Computed values

Within PBEsol on HSE06 geometries, a carbon-for-nitrogen substitution complexed with an yttrium-for-aluminum substitution (CN–YAl) in AlN (aluminum nitride) (charge 0, spin 1/2, about C3v symmetry, nucleus: Al with 4 N at 1.90 to 1.92 Å, 2.73 Å from the atom with the most spin) (remark: the isotropic part lacks core polarization) is found to have an isotropic ²⁷Al hyperfine coupling a of 2.65 MHz and an axial ²⁷Al hyperfine coupling b (A∥ = a + 2b) of 0.64 MHz.

Within DD-PBE0 on HSE06 geometries, a chromium-for-aluminum substitution (CrAl) in alpha-aluminium oxide (charge -2, spin 5/2, about C3 symmetry, nucleus: Al with 6 O at 1.78 to 2.02 Å, 3.01 Å from the atom with the most spin, mean of 3 alike) (remark: the isotropic part lacks core polarization) is found to have an isotropic ²⁷Al hyperfine coupling a of 0.77 MHz and an axial ²⁷Al hyperfine coupling b (A∥ = a + 2b) of 0.68 MHz.